First-principles data

Within DFT (PBEsol), ordered ZnZr0.5Ti0.5O3 (R3, No. 146) is found to have an orientationally averaged effective hole mass (harmonic average) of 2.470 m0, a VRH shear modulus G of 72.66 GPa, an E_Hill of 193.7 GPa, an elastic tensor component C11 of 314.4 GPa and an elastic tensor component C12 of 166.2 GPa.